PBEsol gives MnFe₄Pt₁₅ (space group P4/mmm) a density of states within about 0.4 eV of the Fermi level of 1.033 states/eV per atom, a spin polarisation near the Fermi level of -31.13 % and a largest spin moment on one atom of 3.711 μB.

HSE06 predicts that TiCo₂Ge (space group P4/mmm) (remark: doubtful: a missing or small moment may come from starting with too little spin, or none) has a density of states within about 0.4 eV of the Fermi level of 0.425 states/eV per atom.

vdW-DF2 predicts that HfZr₂Ni₄Ge₄ (space group Immm) (-0.5% uniaxial strain along [100]) has a density of states within about 0.4 eV of the Fermi level of 0.445 states/eV per atom.

vdW-DF gives C24H12Cl4N4O2S8 (space group P-1) (at 0.5 GPa) a density of states within about 0.4 eV of the Fermi level of 0.080 states/eV per atom.

r2SCAN predicts that Ir2Co4PtGeSi4 (space group I4mm) has a density of states within about 0.4 eV of the Fermi level of 0.332 states/eV per atom, a spin polarisation near the Fermi level of -13.71 % and a largest spin moment on one atom of 0.882 μB.

HSE06 gives Nb2MoWO10 (space group P-4m2) a density of states within about 0.4 eV of the Fermi level of 0.220 states/eV per atom.

PBEsol gives Mo₂CrRuN₄ (space group P3̄m1) (P-3m1 order with 18% unlike pairs) a density of states within about 0.4 eV of the Fermi level of 0.661 states/eV per atom.

HSE06 gives VZr₅C₆ (space group C2/m) a density of states within about 0.4 eV of the Fermi level of 0.175 states/eV per atom.

PBEsol gives BeCu₂SiTeSe₃ (space group P1) (P1 order with 50% unlike pairs) a density of states within about 0.4 eV of the Fermi level of 0.255 states/eV per atom and an energy relative to the P1 order with 67% unlike pairs of 101.7 meV/atom.

rVV10 predicts that MnTaMoIr (space group P4̄3m) has a density of states within about 0.4 eV of the Fermi level of 0.808 states/eV per atom, a spin polarisation near the Fermi level of 53.11 %, a shear modulus (Hill average) of 85.25 GPa, a Young's modulus (Hill average) of 226.6 GPa, a highest zone-centre vibration of the computed cell of 244.6 cm⁻¹ and a largest spin moment on one atom of 2.957 μB.

PBEsol predicts that CaTi₂O₄ (space group Cmcm) (+3% shear strain between [100] and [001]) has a density of states within about 0.4 eV of the Fermi level of 0.420 states/eV per atom, an energy relative to the unstrained cell of 2.886 meV/atom and a shear stress of 2.922 GPa.

LDA predicts that In₄CuO₇ (space group C2/m) (at 4 GPa) has a density of states within about 0.4 eV of the Fermi level of 0.079 states/eV per atom.

r2SCAN+SOC predicts that HfZn3AlGa2 (space group C2/m) (C2/m order with 67% unlike pairs) has a density of states within about 0.4 eV of the Fermi level of 0.264 states/eV per atom.

HSE06 gives AgAu7CuSn2 (space group Cm) a density of states within about 0.4 eV of the Fermi level of 0.266 states/eV per atom.

LDA predicts that Ni₅Al₆ (space group Immm) has a density of states within about 0.4 eV of the Fermi level of 0.403 states/eV per atom.

PBEsol gives Ti₄VGe₃ (space group I4/mcm) (-2.4% uniaxial strain along [110]) a density of states within about 0.4 eV of the Fermi level of 0.864 states/eV per atom, an energy relative to the unstrained cell of 8.381 meV/atom and a uniaxial stress, positive in tension of -7.358 GPa.

HSEsol predicts that Al2BN2P (space group P3m1) has a density of states within about 0.4 eV of the Fermi level of 0.099 states/eV per atom.

WC gives Fe₆ZrGe₄ (space group R3̄m) (spins 120° order) a density of states within about 0.4 eV of the Fermi level of 1.238 states/eV per atom, a largest spin moment on one atom of 1.527 μB and an energy relative to the parallel start of 159.3 meV per Fe atom.

OFR2 gives Pd₇Ag₄ (space group C2/m) a density of states within about 0.4 eV of the Fermi level of 0.961 states/eV per atom.

vdW-DF2 gives Nb₃PtS₈ (space group P3̄m1) a density of states within about 0.4 eV of the Fermi level of 0.515 states/eV per atom.

vdW-DF2 gives InCo₄NiSe₈ (space group F4̄3m) a density of states within about 0.4 eV of the Fermi level of 0.739 states/eV per atom.

LDA predicts that CoNi₅Te₈ (space group F4̄3m) has a density of states within about 0.4 eV of the Fermi level of 0.645 states/eV per atom.

HLE17 gives AgAlPbO4 (space group I-4) a density of states within about 0.4 eV of the Fermi level of 0.272 states/eV per atom.

PBEsol gives TaW₂SiGe (space group Pmc2₁) a density of states within about 0.4 eV of the Fermi level of 0.612 states/eV per atom.